crystal  space group  theory  bulk elastic modulus [GPa]
Pb₃SrO₄  Pm-3m  SevenNet-l3i5 (machine-learned potential)  81